Q: What does r2SCAN+rVV10 give for YCuTe2 in Pnma?
A: The average Bader volume of Y is 16.1 Å³, the average Bader volume of Cu is 16.3 Å³ and the average Bader volume of Te is 39.6 Å³.

Task: estimate the r2SCAN result for Y2CO in R-3m.
Answer: interband contribution to ε_2 at 3 eV 5.5 and interband contribution to ε_2 at 5 eV 4.7

Task: estimate the r2SCAN result for magnesium copper phosphide (MgCuP) in P63mc.
Answer: shear modulus of elasticity 45.2 GPa, Young modulus 117 GPa, lateral contraction ratio ν 0.30, calculated density 4.43 g/cc, bulk modulus −V(∂P/∂V) 93.3 GPa and elastic anisotropy index Aᵁ 0.22

Task: estimate the r2SCAN+U result for Hf1 Mn1 O12 S3 in R3c.
Answer: volume scaling exponent of the magnetic moment -0.01 and bulk modulus −V(∂P/∂V) 61.4 GPa